Computed values

We ran ωB97M-V/SMD//B3LYP-D4 on the Cl2-induced oxidation in water of the Si–Ge linkage in a SiH2(GeH3)–GeH3 cluster representing SiGe (one-step oxidation, [etchant] = 1 M, 3 extra explicit H2O) (remark: this method missed its lab check) and found that its relative electronic energy of the pre-reactive complex (separated reactants set to zero) is -24.2 kJ/mol, its electronic energy of the transition state relative to the separated reactants (Si-Cl forms, Ge-Cl forms, Si-Ge breaks and Cl-Cl breaks) is 50.0 kJ/mol and its E_elec(PC) rel. to isolated reactants is -384.5 kJ/mol.
When the Si-H bond of Si(SiH3)(OH)2-H, a cluster model of Si, cleaved in water by F⁻ with NH4⁺ (associative route in 1 M pre-associated etchant with 3 extra explicit solvent waters) is calculated with ωB97M-V/SMD//B3LYP-D4 (remark: this method missed its lab check), the relative electronic energy of the pre-reactive complex (separated reactants set to zero) is -53.1 kJ/mol, the electronic energy of the first transition state (Si-F bond formation) relative to the separated reactants is -28.0 kJ/mol, the electronic energy of INT (adduct) relative to infinitely separated reactants is -48.8 kJ/mol, the second-transition-state electronic energy ΔE measured from the isolated reactants (Si–H bond scission accompanied by H transfer) is 14.1 kJ/mol and the E_elec(PC) rel. to isolated reactants is -102.4 kJ/mol.
We ran ωB97M-V/SMD//B3LYP-D4 on Hf-N bond breaking by aqueous HF etchant on surface-oxidized Hf nitride (surface cluster model HfF3-NHHf(OH)3) (with 3 extra explicit water molecules and 1 M etchant, route where the new group first attaches to the metal) (remark: this method missed its lab check; includes the metal's uptake of water; the metal may hold too few waters; forms with a further bridge, which can be much lower, were left out) and found that its relative electronic energy of the pre-reactive complex (separated reactants set to zero) is -259.4 kJ/mol, its electronic energy of the first transition state (Hf-F bond formation) relative to the separated reactants is -229.2 kJ/mol, its electronic energy of the intermediate (bond intact, new non-water ligand on the metal) relative to separated reactants is -321.2 kJ/mol, its electronic energy of the hafnium–nitrogen bond cleavage transition state (TS2) referenced to the infinitely separated reactants is -248.3 kJ/mol and its E_elec(PC) rel. to isolated reactants is -351.6 kJ/mol.
We ran ωB97M-V/SMD//B3LYP-D4 on the aqueous oxidation of the Si-Si bond of SiF3-SiH3 (a silicon cluster model) by peracetic acid with HF (3 more explicit waters, c(etchant) = 1 mol/L, etchant preassembled, oxidation in multiple steps) (remark: this method missed its lab check) and found that its relative electronic energy of the pre-reactive complex (separated reactants set to zero) is -27.2 kJ/mol, its electronic energy ΔE of transition state 1 (3 hydrogen transfers and Si–O bond formation) referenced to the free reactants is -13.8 kJ/mol, its electronic energy of INT (adduct) relative to infinitely separated reactants is -33.8 kJ/mol, its electronic energy of the second transition state relative to the separated reactants (Si-O forms, Si-Si breaks and O-O breaks) is -5.2 kJ/mol and its E_elec(PC) rel. to isolated reactants is -621.8 kJ/mol.
When the aqueous reaction in which the ClO⁻ anion oxidizes the silicon–germanium bond of the SiGe model cluster SiH(GeH3)2-GeH3 (stepwise oxidation mechanism, 3 additional explicit waters, etchant concentration 1 mol/L) is calculated with ωB97M-V/SMD//B3LYP-D4 (remark: this method missed its lab check), the relative electronic energy of the pre-reactive complex (separated reactants set to zero) is -28.7 kJ/mol, the electronic energy of the first transition state (Si-O bond formation) relative to the separated reactants is -19.9 kJ/mol, the electronic energy of INT (adduct) relative to infinitely separated reactants is -21.4 kJ/mol, the electronic energy of the second transition state relative to the separated reactants (Ge-O forms, Si-Ge breaks and O-Cl breaks) is 0.2 kJ/mol and the E_elec(PC) rel. to isolated reactants is -435.3 kJ/mol.
When the Ge-O bond-breaking step in wet etching of GeO2 (modeled by the Ge(OGeH3)2(OH)-OGeH3 cluster) by liquid water (associative pathway in pure water, 3 extra explicit H2O) is calculated with ωB97M-V/SMD//B3LYP-D4 (remark: this method missed its lab check), the relative electronic energy of the pre-reactive complex (separated reactants set to zero) is -47.4 kJ/mol, the electronic energy ΔE of transition state 1 (2 hydrogen transfers and Ge–O bond formation) referenced to the free reactants is 10.8 kJ/mol, the ΔE_el (separated reactants → INT1 adduct) is -26.1 kJ/mol, the electronic energy of the adduct intermediate IM2 with respect to the separated reactants is -26.1 kJ/mol, the electronic energy of the germanium–oxygen bond cleavage transition state (TS2) referenced to the infinitely separated reactants is -22.0 kJ/mol and the E_elec(PC) rel. to isolated reactants is -36.0 kJ/mol.
We ran ωB97M-V/SMD//B3LYP-D4 on the aqueous SiF3-OSi(OH)3 + OH⁻ reaction (Si–O cleavage, SiO2 cluster model) (1 M etchant, 4 more waters treated explicitly, associative channel) (remark: this method missed its lab check) and found that its relative electronic energy of the pre-reactive complex (separated reactants set to zero) is -103.4 kJ/mol, its ΔE_el (separated reactants → INT1 adduct) is -114.6 kJ/mol, its ΔE_elec of transition state TS2 (2-fold H transfer) vs. separated reactants is -101.0 kJ/mol, its electronic energy of the adduct intermediate IM2 with respect to the separated reactants is -177.1 kJ/mol, its electronic energy of the third transition state (formation of the Si–O bond) with respect to the isolated reactants is -139.6 kJ/mol and its ΔE(IM3, adduct) relative to separated reactants is -157.6 kJ/mol.
We ran ωB97M-V/SMD//B3LYP-D4 on the aqueous reaction of OH⁻ and N(CH3)4⁺ with SiH(OH)2-NHSiH3 (a model cluster for Si3N4) that breaks the Si–N bond (associative route in 1 M pre-associated etchant with 3 extra explicit solvent waters) (remark: this method missed its lab check) and found that its relative electronic energy of the pre-reactive complex (separated reactants set to zero) is -80.8 kJ/mol, its electronic energy of the first transition state (Si-O bond formation) relative to the separated reactants is -32.0 kJ/mol, its electronic energy of INT (adduct) relative to infinitely separated reactants is -75.1 kJ/mol, its electronic energy change from the separated reactants to the second transition state, in which the Si–N bond is cleaved and 2 H transfers take place is -32.0 kJ/mol and its E_elec(PC) rel. to isolated reactants is -114.0 kJ/mol.
When Si-N bond scission by aqueous HF in SiF3-NHSiF3 (a model cluster for Si3N4) (1 M etchant, 3 more waters treated explicitly, associative channel) is calculated with ωB97M-V/SMD//B3LYP-D4 (remark: this method missed its lab check), the relative electronic energy of the pre-reactive complex (separated reactants set to zero) is -31.2 kJ/mol, the electronic energy ΔE of transition state 1 (2 hydrogen transfers and Si–F bond formation) referenced to the free reactants is -29.0 kJ/mol, the ΔE_el (separated reactants → INT1 adduct) is -85.2 kJ/mol, the E_el(TS2, Si–O forming) − E_el(separated reactants) is -49.2 kJ/mol, the electronic energy of the adduct intermediate IM2 with respect to the separated reactants is -62.5 kJ/mol and the electronic energy change from the separated reactants to transition state 3 (hydrogen transfer) is -63.8 kJ/mol.
When Si–Si bond rupture in aqueous medium with OH⁻ as the etching species (silicon represented by the cluster Si(SiH3)2(OH)–SiH3) (1 M etchant, 6 more waters treated explicitly, associative channel) is calculated with ωB97M-V/SMD//B3LYP-D4 (remark: this method missed its lab check), the relative electronic energy of the pre-reactive complex (separated reactants set to zero) is -83.2 kJ/mol, the electronic energy of TS1 (Si–O bond formation and H transfer) relative to the separated reactants is -29.6 kJ/mol, the ΔE_el (separated reactants → INT1 adduct) is -54.4 kJ/mol, the electronic energy of TS2 (Si–Si bond cleavage) relative to separated reactants is -39.1 kJ/mol, the ΔE_el(separated reactants → IM2, bond broken and new group on the central atom) is -58.1 kJ/mol and the electronic energy change from the separated reactants to transition state 3 (hydrogen transfer) is -45.7 kJ/mol.
We ran ωB97M-V/SMD//B3LYP-D4 on the aqueous cleavage of the Si-O bond of Si-OH at a corner of the cube Si8O12, whose other corners bear H (a cluster model of SiO2) by OH⁻ (1 M etchant, 3 more waters treated explicitly, associative channel) (remark: this method missed its lab check) and found that its relative electronic energy of the pre-reactive complex (separated reactants set to zero) is -91.3 kJ/mol, its electronic energy of TS1 (Si–O bond formation and H transfer) relative to the separated reactants is -26.5 kJ/mol, its electronic energy of INT (adduct) relative to infinitely separated reactants is -74.6 kJ/mol, its electronic energy of TS2 (Si-O bond cleavage and H transfer) relative to the separated reactants is -25.6 kJ/mol and its E_elec(PC) rel. to isolated reactants is -91.7 kJ/mol.
We ran ωB97M-V/SMD//B3LYP-D4 on the aqueous cleavage of the Al-O bond of [Al(OH)3-OSi(OH)3]⁻ (a cluster model of a silicate of Al) by HF with H3O⁺ (3 further explicit waters, etchant at 1 mol/L, its parts already together, a path on which the metal first binds the new group) (remark: this method missed its lab check; includes the metal's uptake of water; the metal may hold too few waters; forms with a further bridge, which can be much lower, were left out) and found that its relative electronic energy of the pre-reactive complex (separated reactants set to zero) is -137.6 kJ/mol.